Computed values

## Ti2Cu3 (I4/mmm)
r²SCAN results
electronic density of states near the Fermi level (within about 0.4 eV): 0.626 states/eV per atom
spin polarization P close to the Fermi level: 0.62 %
maximum local spin moment: 0.468 μB

## LaCuZn2Si (Imm2)
AM05 results
electronic density of states near the Fermi level (within about 0.4 eV): 0.397 states/eV per atom